[DFT-PBEsol] Tl3NaBr4 in Cmmm, under uniaxial strain of +1% in the [010] direction (remark: without LO-TO splitting): highest zone-center phonon frequency = 116 cm⁻¹
[DFT-r2SCAN] ZnMg3Si2O8 in R-3m (remark: without LO-TO splitting): highest zone-center phonon frequency = 833 cm⁻¹
[DFT (LDA)] PdNb3 in Pm-3n (remark: without LO-TO splitting): highest zone-center phonon frequency = 265 cm⁻¹
[DFT-PBEsol] CoGe2 in Pnnm (remark: without LO-TO splitting): highest zone-center phonon frequency = 305 cm⁻¹
[PET-OMAD-S (machine-learned potential)] SnSrNa2Br6 in R3 (remark: without LO-TO splitting): highest zone-center phonon frequency = 156 cm⁻¹
[DFT (LDA)] Ni3Si in Pm-3m (remark: without LO-TO splitting): highest zone-center phonon frequency = 349 cm⁻¹
[HSE03] ZnPdPtZr in F-43m (remark: without LO-TO splitting): highest zone-center phonon frequency = 187 cm⁻¹
[DFT-r2SCAN] LiNaGeF6 in P312 (remark: without LO-TO splitting): highest zone-center phonon frequency = 616 cm⁻¹
[r2SCAN+D3(BJ)] SnTi2ZrS8 in P2/m, (001) in-plane biaxial strain of +0.75% (remark: without LO-TO splitting): highest zone-center phonon frequency = 374 cm⁻¹
[PET-OMAD-S (machine-learned potential)] GaTi2N in R-3m, pressurized to 5 GPa (remark: without LO-TO splitting): highest zone-center phonon frequency = 634 cm⁻¹
[r2SCAN+D3(BJ)] Sb4S4I3Cl in Cm (remark: without LO-TO splitting): highest zone-center phonon frequency = 272 cm⁻¹
[PET-OMat-S+D3(BJ) (machine-learned potential)] Be2Cd2HgSe5 in R3m (remark: without LO-TO splitting): highest zone-center phonon frequency = 556 cm⁻¹
[DFT-PBEsol] Al7AgY2 in P-4m2 (remark: without LO-TO splitting): highest zone-center phonon frequency = 431 cm⁻¹
[PET-OMat-S (machine-learned potential)] In2YRbF6 in R3 (remark: without LO-TO splitting): highest zone-center phonon frequency = 434 cm⁻¹
[DFT-PBEsol] B2AsSb in P-4m2, under +1.5% shear between [100] and [001] (remark: without LO-TO splitting): highest zone-center phonon frequency = 674 cm⁻¹
[DFT (LDA)] Mo2Si in I4/mcm (remark: without LO-TO splitting): highest zone-center phonon frequency = 486 cm⁻¹